{"compound": "TaWS₃Se", "space_group": "P3m1", "method": "LDA (VWN)", "near-Fermi-level density of states (DOS, window half-width ≈ 0.4 eV) [states/eV per atom]": 0.341}
{"compound": "B11 TiAg", "system": "(110) facet, slab thickness = 4.1 Å", "method": "PBEsol", "remark": "doubtful", "near-Fermi-level density of states (DOS, window half-width ≈ 0.2 eV) [states/eV per atom]": 1.283}
{"compound": "hafnium ditelluride", "space_group": "P3̄m1", "system": "ultrathin sheet, 2L", "method": "PBE+D3(BJ)", "work function [eV]": 4.75}
{"compound": "NaSi₂N₃", "space_group": "Cmc2₁", "system": "(110) facet, slab thickness = 9.5 Å", "method": "PBEsol", "surface energy σ [J/m²]": 1.51}